on Ru(10-11), the step Ru(cyclo-C(CHCH3)CHCHCHCH)(a) → Ru(a) + cyclo-C(CHCH3)CHCHCHCH(a) was studied in harmonic transition-state theory on rev-vdW-DF2 (remark: this method missed its lab check on barriers), where its log10 of the forward rate constant in s⁻¹ (200 °C) equals 10.1, its log10 of the forward rate constant in s⁻¹ (300 °C) equals 10.6, its log10 of the forward rate constant in s⁻¹ (400 °C) equals 10.9 and its log10 of the backward rate constant in s⁻¹ (300 °C, per site at unit coverages) equals 8.1.